- the third transition state in the aqueous cleavage of the Si-O bond of SiF2-O in the ring SiF2O(SiH2O)3 (a cluster model of SiO2) by HF2⁻, 3 further explicit waters, etchant at 1 mol/L, associative path; at this point: H transfer: B3LYP-D4/C-PCM r(Si–O_leaving) 1.869 Å, magnitude of the imaginary wavenumber 525 cm-1
- a-InGaZnO (In:Ga:Zn = 2:2:1), O atom (bonded to 3 In and 1 Ga; 3.41 Å from the defect) at interstitial H (charge -1; as H on metal; nearest metals Ga at 1.5 Å, Ga at 2.5 Å, In at 2.6 Å, In at 3.0 Å and In at 3.1 Å): HSE06 on r2SCAN geometries (remark: such values missed their lab check; a learned potential made the glass; usually not the lowest form at this charge; includes a lasting rearrangement of the glass) ¹⁷O NMR quadrupolar coupling parameter C_Q 2.92 MHz
- a-InGaZnO (In:Ga:Zn = 1:4:1), O atom (neighbours Ga at 1.90 Å (which has 4 O), In at 2.15 Å (5 O), In at 2.15 Å (4 O), Zn at 2.21 Å (5 O); 2.62 Å from the defect) at an O vacancy (charge +1; the missing O was bonded to 1 In and 2 Ga; nearest metals In at 1.4 Å, Ga at 1.8 Å, Ga at 3.2 Å, Ga at 3.3 Å and Ga at 3.4 Å): HSE06 on r2SCAN geometries (remark: not checked against measurements; a learned potential made the glass; this form is never the stable one in HSE06) A_iso(¹⁷O) -41.0 MHz, smallest-magnitude principal component of the oxygen-17 hyperfine interaction -29.7 MHz, principal value of A(¹⁷O) with the second-largest magnitude -29.8 MHz, ¹⁷O hyperfine principal value (largest in magnitude) -63.5 MHz
- CaMgSi2O6 in non-crystalline form, reaction Ca-O + H2O → Ca-OH + H-O of one molecule with one Ca-O bond, at one 2.36 Å bond picked as typical, with the attacked Ca bonded to 6 O, and the leaving O to 1 Si, 1 Mg and 1 Ca at angles of 104° and 129° to the bond, at the transition state: r2SCAN+rVV10 (remark: a learned potential made the glass; other bonds change too; the attacked bond doesn't fully break) Bader charge on the attacked Ca atom 1.62 e, atoms-in-molecules (AIM) net charge of the leaving oxygen -1.53 e, partial charge (Bader) on the molecule's O -1.42 e, Bader charge on the transferred H atom 0.68 e
- Cu2O(100) with 5.6 bridging OH per nm² (a model of copper's native oxide), reaction RuO4 → RuO3* + O*, 1.43 nm² cell: HSE06-D3(BJ)//r2SCAN+rVV10 (remark: r2SCAN+rVV10 missed its lab check on barriers; a lower path may exist; a spin crossing wasn't calculated; a structure isn't fully relaxed; an electron probably moves on adsorption; its electronic state is in doubt) reaction barrier from the adsorbed state 0.82 eV
- t-Te, Cr interstitial, at the chemical-potential limit giving the lowest formation energy, Δμ(Cr) = -1.16 eV (elemental reference): r2SCAN+rVV10 with HSE06 band edges (remark: an unsure finite-size correction; a lower state may be missing; not checked against measurements) formation energy E_f of the defect with charge +2 for a Fermi level at the top of the valence band 1.30 eV, formation energy E_f of the defect with charge +1 for a Fermi level at the top of the valence band 1.47 eV, formation energy E_f of the defect with charge 0 for a Fermi level at the top of the valence band 2.04 eV, energy of defect formation with the Fermi level at the gap centre 1.77 eV
- [Hg(H2O)6]²⁺ + NO3⁻ = [Hg(NO3)(H2O)5]⁺ + H2O (aqueous), ligand, in any protonation state: nitrate: r2SCAN-D4/SMD//B3LYP-D4 with no outer waters (remark: the same calculation in ωB97M-V/SMD missed its lab check; the method's mean absolute error on like measurements is 8.8 log units) log stability constant (log₁₀ K) at 25 °C 2.0
- WSe2/MoSe2/WSe2 sandwich structure in the AbA/BcB/CaC configuration (bottom/middle/top), stacking written from the bottom layer up, anion sites capitalized, lattice mismatch fully accommodated by strain: r2SCAN+rVV10 (remark: not checked against measurements) a-axis lattice constant 3.303 Å, ε_biax(WSe2 layer) -0.01 %, ε_biax(MoSe2 layer) 0.02 %, interlayer adhesion energy per interface 21.64 meV/Å^2, Δφ (electrostatic potential in vacuum, above minus below) -96.4 mV, P_2D (out of plane, positive upward) -0.854 pC/m
- β-Si3N4 (P6_3/m), pair made of an Al-on-Si substitution and an O interstitial, lowest-energy structure taken separately for each charge: r2SCAN (remark: the supercell may bias an open shell's anisotropy; not checked against measurements) linear strain dependence of the formation energy under in-plane biaxial tension on (001), defect charge +1, Fermi level pinned at the valence band edge -175 meV/%, dE_f/dε for uniaxial stress ∥ [100] (ε > 0 in tension, q = +1, E_F = E_VBM, min. over orientations) -58 meV/%, maximum strain derivative of the defect formation energy over orientations, uniaxial tension along [100], charge state +1, Fermi level at the VBM -44 meV/%
- diamond cubic Si, pair made of Ga at a substitutional site and a C interstitial, overall spin moment 0 μB when the defect charge is +1, 1 μB when it is 0, metastable arrangement when it is +1: DD-r2SCAN (remark: one charge would lose its carrier to a band; such values missed their lab check) Franck–Condon energy E_FC in final charge state +1, from the ground-state geometry of initial charge state 0 0.05 eV, Huang–Rhys factor S for relaxation in charge state +1 from the geometry of charge state 0 1.8, effective phonon energy at charge +1, +1/0 configuration coordinate 25 meV, Franck–Condon energy E_FC in final charge state 0, from the ground-state geometry of initial charge state +1 0.05 eV, Huang–Rhys factor S for relaxation in charge state 0 from the geometry of charge state +1 1.9, effective phonon energy at charge 0, +1/0 configuration coordinate 26 meV
- short-circuited thin-film capacitor of (001)-oriented P4mm PbZr0.5Ti0.5O3 contacted by the NiO2 planes of two LaNiO3(001) electrodes, 17 cation planes thick, ending in PbO, ordered alloy, cubic perovskite LaNiO3 strained to fit the film, abrupt single-domain model: r2SCAN+rVV10 (remark: this method missed its lab check; the electrode is strained by up to 5.1%; sensitive to spin; carriers spilled into the film in r2SCAN+rVV10, so barriers and fields reflect a pinned band edge, not the interface; includes any change in the interface's bonding) Φ_n(P away from electrode) − Φ_n(P toward electrode) 1.44 eV, change in electron barrier height on polarisation reversal (away from the electrode minus towards it, rescaled to a thick film) 1.70 eV, effective screening length λ 0.089 Å
- the third transition state in the aqueous cleavage of the Si-N bond of Si(NH2)3-NHSi(CH3)3 (a cluster model of SiCN) by OH⁻, 3 further explicit waters, etchant at 1 mol/L, associative path; at this point: Si-N breaks: B3LYP-D4/C-PCM r(Si–N_leaving) 2.443 Å, magnitude of the imaginary wavenumber 105 cm-1
- H sitting interstitially at the (131) twin boundary in TiSi2 (C54 structure), most stable interstitial site, one solute atom per 0.73 nm², with a the shortest axis and c the longest: r2SCAN (remark: not checked against measurements) energy of the segregated solute minus that of the solute at an interstitial site in bulk TiSi2 -0.27 eV
- bare ruthenium(0001), TiCl4 adsorbed on a full inhibitor layer of aniline (bound by aniline → C6H6N* + ½ H2; 1.9 per nm²), less one molecule per cell,, surface cell area 1.57 nm²: optB88-vdW//r2SCAN+rVV10 (remark: not checked against measurements) adsorption energy for molecular (undissociated) adsorption, negative if favorable -2.93 eV
- gas-phase dissociative electron attachment e⁻ + GaH2(NHMe) → GaH(NHMe)⁻ + H: r2SCAN-D4//ωB97X-D3(BJ) (remark: not checked against measurements) minimum energy thermochemically required for the reaction at 0 K 2.19 eV
- Al(C2H5)(hfac) adsorbed on Al-terminated θ-CuAl2(001), hfac: hexafluoroacetylacetonate: rev-vdW-DF2 shortest bond between an Al atom of the adsorbate and an Al atom of the surface 2.67 Å, d_min(O–Al), adsorbate O to surface Al 1.89 Å, d_min(C–Al), adsorbate C to surface Al 2.23 Å, Al-C bond length of the adsorbed species 1.96 Å, longest C-C bond length in the adsorbate 1.54 Å, maximum Al–O bond distance in the adsorbate 1.88 Å
- O in place of one N atom in the top plane of the TiN(100) surface: rev-vdW-DF2 (remark: this method missed its lab check on pure metals) substitution energy (O taken from gaseous H2O minus H2, N returned to gaseous NH3 minus 3/2 H2) -0.59 eV
- bare tungsten(110), reaction Mo(cht)(CO)3 → C10H7MoO3* + H* (by C-H scission; Mo(cht)(CO)3 = tricarbonyl(cycloheptatriene)molybdenum), surface cell area 1.13 nm²: r2SCAN+rVV10 C–H separation at the saddle point for the bond that breaks 1.54 Å, minimum possible magnitude of the transition state's imaginary frequency 1040 cm-1, ZPE correction to the transition-state energy, relative to the separated reactants -0.34 eV
- HfSi2 (Cmcm), oxygen displaced off-center from the silicon lattice site, Wyckoff 4c site of Si, shortest interatomic distance 2.39 Å (to Si): r2SCAN defect relaxation volume (216-site supercell) 1.7 Å³, nearest defect atom–Si distance 1.74 Å, displacement of the O defect atom from its site center 0.90 Å, Bader charge on the O point-defect atom -1.53 e
- wurtzite-type AlN(0001) capacitor with Si-terminated CoSi2(001) electrodes at zero bias, single-domain ferroelectric 8 cation planes thick, misfit taken up by straining fluorite-type CoSi2, abrupt interfaces: RPBE on r2SCAN+rVV10 geometries (remark: the same calculation in r2SCAN+rVV10 missed its lab check; an electrode reconstructed; includes any change in the interface's bonding) Φ_n(P away from electrode) − Φ_n(P toward electrode) -1.10 eV
- wurtzite CdS (P6_3mc), Ge-on-Cd substitution: HSE06 d_min(Ge–S), q = +2 2.25 Å, displacement of Ge from the lattice site in charge state +2 0.01 Å
- Mo(110) whose terrace holds 3.6 F atoms per nm², etch step *MoOF + *F → MoOF2(g) (the Mo is an adatom, and takes F from the terrace), 1.12 nm² supercell: r2SCAN+rVV10 Bader charge on the reacting F atom in the transition state -0.72 e
- alpha-quartz SiO2 (P3221), N on O's site, net spin 2 μB at charge +1 and 1 μB at charge 0: HSE06 (remark: such energies were too low in their lab check) vertical emission energy for recombination of a conduction band electron with the defect in charge state +1 4.89 eV, vertical photoionization energy for hole emission from charge state +1 2.93 eV
- Rh2CaP2 (I4/mmm), structure optimized with r2SCAN: LAK ballistic conductance per unit area across the (001) plane 0.508 ×10¹⁵ S/m², ballistic conductance per unit area across the (100) plane 0.307 ×10¹⁵ S/m², ballistic conductance per unit area across the (110) plane 0.305 ×10¹⁵ S/m², ballistic conductance per unit area across the (101) plane 0.339 ×10¹⁵ S/m², ballistic conductance per unit area across the (111) plane 0.325 ×10¹⁵ S/m²